Simulation summary

formula  system  functional  remark  result
thermal-mode ALD Mo on Mo(110) (precursor: MoF₅, co-reactant: H₂)  doses: 10 Pa for 2 s then 100 Pa for 10 s, with 5 s purges  a mean-field microkinetic model on optB88-vdW//rev-vdW-DF2 (worse than guessing on published processes)  this model missed its lab check; self-limited growth; growth that counts as self-limited may still rise with the dose  net Mo atom uptake per ALD cycle at 300 °C 0.91 atoms/nm²; net Mo atom uptake per ALD cycle at 400 °C 2.4 atoms/nm²
thermal ALD of MoSi₂ on Si-terminated tetragonal MoSi₂(112) using MoI₄ and then SiH₄  doses: 10 Pa for 2 s then 100 Pa for 10 s, with 5 s purges  a mean-field microkinetic model on r²SCAN+rVV10//rev-vdW-DF2 (worse than guessing on published processes)  this model missed its lab check; growth from the precursor alone may be false; saturation is unsure, as dense layers rebuild the surface; self-limited growth, off the film's composition  net Mo atom uptake per ALD cycle at 200 °C 0.38 atoms/nm²; net Si atom uptake per ALD cycle at 200 °C 0.15 atoms/nm²